First-principles data

| Formula | Theory | Remark | Shortest interfacial Ti–N bond, adsorbate Ti to surface N [Å] | Minimum Ti-Ti bond length between adsorbate and surface [Å] | Shortest interfacial N–Ti bond, adsorbate N to surface Ti [Å] | max. Ti-N bond length (adsorbate) [Å] | max. C-N bond length (adsorbate) [Å] | Titanium–chlorine bond length in the adsorbate [Å] |
|---|---|---|---|---|---|---|---|---|
| Ti(N(CH3)2)2(HCl)(NH2) adsorbed on N/Ti-terminated TiN(100) | rev-vdW-DF2 | some starts fell apart, so it may be short-lived | 1.95 | 2.90 | 2.20 | 2.17 | 1.47 | 2.77 |